YZrPd₆ in P4/mmm, No. 123
functional: r²SCAN
cell volume per atom: 16.5 Å³ per atom